First-principles data

Mg3ZnSe4 (Amm2), +1% biaxial strain in the (010) plane by PBEsol → volume per atom 26.6 Å³ per atom